Task: estimate the PBEsol result for Sn₆H₁₂N₃OP (R3m).
Answer: calculated bandgap energy 2.18 eV